## Ba4InMg (P4/mmm)
OFR2 results
remark: doubtful: it includes the strain energy of another functional's geometry
energy of formation: -0.21 eV per atom

## ScHfPt4Si2 (Amm2)
rMS-RPBEl results
remark: doubtful: it includes the strain energy of another functional's geometry
energy of formation: -1.15 eV per atom

## Ba3Sr (P-6m2)
DFT-HSE06 results
remark: doubtful: it includes the strain energy of another functional's geometry
energy of formation: 0.02 eV per atom

## PdRhSe3 (R-3)
DFT-r2SCAN results
energy of formation: -0.39 eV per atom

## Ag5HfMg4 (P4/mmm)
DFT-r2SCAN results
energy of formation: -0.14 eV per atom

## Cu4Ni4Rh (I4/mmm)
PET-OMat-S (machine-learned potential) results
energy of formation: 0.05 eV per atom

## Si2CSn (P2/m)
DFT (LDA) results
remark: doubtful: it includes the strain energy of another functional's geometry
energy of formation: 0.43 eV per atom

## TaPt2SSe5 (Cm), sheet, 1 layer
rVV10 results
energy of formation: -0.32 eV per atom

## AgInP2Se6 (P-31c)
DFT (LDA) results
remark: doubtful: it includes the strain energy of another functional's geometry
energy of formation: -0.17 eV per atom

## Ag2Ba2Ca3 (C2/m)
mBEEF results
remark: doubtful: it includes the strain energy of another functional's geometry
energy of formation: -0.21 eV per atom

## Sn2GeSi (Ama2)
optB88-vdW results
remark: doubtful: it includes the strain energy of another functional's geometry
energy of formation: 0.16 eV per atom

## Co4Ni2Pt (R3m)
DFT-PBEsol results
energy of formation: 0.06 eV per atom

## Cd3S3TeZn (P3m1)
DFT-r2SCAN results
energy of formation: -0.72 eV per atom

## NiAu4Sn10 (R-3m)
DFT-PBEsol results
energy of formation: -0.16 eV per atom

## K2NaTiOF5 (I4mm)
DFT-r2SCAN results
energy of formation: -3.31 eV per atom

## OSc3Sn (P4/mbm)
SevenNet-l3i5 (machine-learned potential) results
remark: doubtful
energy of formation: -1.76 eV per atom

## In6GaBi2 (C2/m)
r2SCAN+D4+SOC results
remark: doubtful: it includes the strain energy of another functional's geometry
energy of formation: 0.07 eV per atom

## Ti2NbGe2 (P4/mbm)
DFT-r2SCAN results
energy of formation: -0.68 eV per atom

## HfTe4 (P4/mcc)
DFT-r2SCAN results
energy of formation: -0.58 eV per atom

## AlBi2O6Sc (R3)
DFT (LDA) results
remark: doubtful: it includes the strain energy of another functional's geometry
energy of formation: -2.43 eV per atom

## CoGaSc2 (Fm-3m)
DFT-PBEsol results
remark: not the ground state
energy of formation: -0.47 eV per atom

## WRhPt (Imm2)
DFT-PBEsol results
energy of formation: -0.33 eV per atom

## Mg2Y2AgAu3 (I4mm)
r2SCAN+SOC results
energy of formation: -0.66 eV per atom

## Au2BaLaZn2 (P-3m1)
TM results
remark: doubtful: it includes the strain energy of another functional's geometry
energy of formation: -0.48 eV per atom